First-principles data

- substitutional Mg atom in the top layer of Ti(0001): rev-vdW-DF2 (remark: this method missed its lab check on pure metals; magnetic, but relaxed without spin; run without spin, though it may be magnetic; reference state: magnetic, but relaxed without spin) segregation energy relative to the equivalent site 4.5 Å below the surface (negative if this site is favored) -0.88 eV
- c-Si, complex of an Au substitutional and a C substitutional, -1 charge state, spin-1, near-C_3v symmetry: PBEsol on HSE06 geometries total net spin on gold atoms 0.32 electrons, total net spin on carbon atoms 0.03 electrons, total net spin on silicon atoms 1.65 electrons
- WF$_{6}$ adsorbed on the clean β-Mo$_{2}$N(001) surface, intact molecule, surface coverage 0.69 nm^-2: vdW-DF2 (remark: the same calculation in r2SCAN+rVV10 missed its lab check; the surface is metastable, as it has a lower form) ΔE$_{ads}$ (negative means binding) -2.41 eV
- C$_{6}$H$_{6}$ on the Ru/Si-terminated CsCl-type RuSi(110) surface: RPBE//rev-vdW-DF2 (remark: the same calculation in rev-vdW-DF2 missed its lab check) binding energy to the surface (negative if bound) 0.68 eV, formation energy w.r.t. CH$_{4}$(g) + H$_{2}$(g) 7.68 eV
- amorphous multicomponent oxide with In, Ga and Zn cations in a mole ratio of 1:2:1, Ga atom (bonded to 4 O at 1.83 to 1.89 Å) (the lower in coupling of 2 such), quenched sample no. 4, free of defects: HSE06 on r2SCAN geometries (remark: such values missed their lab check; a learned potential made the glass) ⁷¹Ga quadrupolar coupling constant C_Q -16.7 MHz
- quartz (O$_{2}$Si) (P3$_{2}$21), complex of substitutional Sn on the Si site and H in an interstitial position, charge 0, spin 1/2, about C1 symmetry, nucleus: O with 2 Si at 1.62 Å, 2.97 Å from the atom with the most spin: PBEsol on HSE06 geometries Fermi contact hyperfine coupling a$_{iso}$ of ¹⁷O -50.3 MHz, ¹⁷O anisotropic hfi parameter (A∥ − a)/2 -6.73 MHz, ¹⁷O quadrupolar coupling constant C$_{Q}$ -5.11 MHz, N↑ − N↓ in the atom's Voronoi cell 0.075 electrons
- thermal ALD of Ni2Si on Ni-terminated δ-Ni2Si(100) (axes b < a < c) from Ni(CH2CHCH2)Cp, then SiH2Cl2, doses: 10 Pa for 2 s then 100 Pa for 10 s, with 5 s purges: a mean-field microkinetic model on optB88-vdW//rev-vdW-DF2 (worse than guessing on published processes) (remark: this model missed its lab check; growth from the precursor alone may be false; the precursor already loosens a ligand as it lands; the model has no sink for the precursor's carbon, so any that stays limits growth; some by-products' volatility is assumed; self-limited growth, off the film's composition, with solid C favoured) net Ni growth per cycle at 400 °C 2.2 atoms/nm², net Si growth per cycle at 400 °C 4.3 atoms/nm²
- 4H-CSi, antisite Si on the C sublattice, 4H polytype, charge 0, C3v symmetry, local vibrational mode: the highest of 2, mainly a stretch of Si-Si, in a phonon gap: r2SCAN (remark: its lab check passed, but had no case like this) harmonic frequency 680 cm⁻¹, ω$_{harm}$ (defect ²⁸Si → ³⁰Si) 669 cm⁻¹, harmonic wavenumber (³⁰Si in place of ²⁸Si at a Si 2.15 Å from the defect's Si) 672 cm-1
- polar orthorhombic (Pca21) ZrO2 with Y on 6.25% of the cation sites, Ce on 3.12% of the cation sites and compensating vacancies on 1.56% of the O sites, stress-free, one quasi-random Zr29Y2CeO63 cell, single domain, axis 1 the long one and 3 along the polarization as counted from fluorite: HSE06 (remark: not checked against measurements) piezoelectric stress coefficient e$_{33}$ -1.16 C/m², piezoelectric stress coefficient e$_{31}$ -1.49 C/m², piezoelectric stress coefficient e$_{32}$ -1.61 C/m², piezoelectric stress coefficient e$_{15}$ -0.19 C/m², piezoelectric stress coefficient e$_{24}$ 0.65 C/m²
- amorphous Ga2O3, Ga atom (neighbours O at 1.88, 1.88, 1.89, 1.94 and 2.20 Å; nearest metal Ga at 3.05 Å; 3.13 Å from the defect) at interstitial H (charge +1; as a hydroxyl; nearest metals Ga at 2.3 Å, Ga at 2.4 Å, Ga at 2.5 Å, Ga at 2.7 Å and Ga at 3.1 Å): r2SCAN ΔSCF (remark: not checked against measurements; a learned potential made the glass; without the cell's charged background, about 0.2 eV higher per unit of positive charge) Ga 2p XPS binding energy shift vs. the mean over Ga atoms in the defect-free film 0.07 eV
- Pd at the bcc Mo Σ5 (210)[001] symmetric tilt GB, area per solute atom of 0.89 nm²: r2SCAN (remark: this method missed its lab check) E$_{seg}$ at the most favorable segregation site, relative to a substitutional site in bulk Mo (negative if bound) -1.07 eV
- gas-phase reaction MoOF4 + B(OH)(OSiH3)2 → MoO(OB(OSiH3)2)F3 + HF, second reactant: a molecular model of boron's hydroxyl; surface modeled: silica: r2SCAN-D4//ωB97X-D3(BJ) (remark: not checked against measurements) singlet TS enthalpy relative to isolated reactants (T = 298 K) 21.9 kJ mol⁻¹